HSE06 on r2SCAN geometries run on amorphous In-Ga-Zn oxide (In:Ga:Zn = 2:3:1), Ga atom (bonded to 4 O; 3.09 Å from the defect) at an O vacancy with one H 2.6 Å away (charge -1; as H on metal; the missing O was bonded to 3 In; the metals nearest to the vacant site are In at 1.5 Å, In at 2.0 Å, In at 2.3 Å, Ga at 3.1 Å and Zn at 3.2 Å) (remark: such values missed their lab check; a learned potential made the glass; metals trap two of the electrons, and in HSE06 such forms are almost never as stable as charge +1) finished: C_Q(⁷¹Ga) = -14.9 MHz
HISS run on one H substituting for O in amorphous In-Al-Zn oxide (In:Al:Zn = 3:1:2), n = 12 electron-trap sites, EF = E_CBM (remark: a learned potential made the glass; not checked against measurements) finished: share of sites most stable in charge state +1 = 100 %